DFT results

- cubic BAs (space group F-43m, cubic), As-site Cl (Cl(As)), charge +2: DFT (r2SCAN) Cl–B distance to the 2 nearest B neighbors 2.18 angstrom, Cl–B distance (3rd to 4th nearest B atoms) 2.44 angstrom